DFT results

r2SCANh run on Y3PrH6 in R-3m finished: mass loss as H2 in the first decomposition step = 1.46 %